{"formula": "CaCu2O3", "sg": "Cmmm", "xc": "r2SCAN+U", "unsigned quadrupole coupling constant (QCC) of Cu [MHz]": 23.3, "position of the highest-frequency peak in the copper NQR spectrum [MHz]": 12.0}
{"formula": "Ni5CuGa3", "sg": "P6_3/mcm", "xc": "r2SCAN meta-GGA", "unsigned quadrupole coupling constant (QCC) of Ga [MHz]": 20.9, "position of the highest-frequency peak in the gallium NQR spectrum [MHz]": 10.8}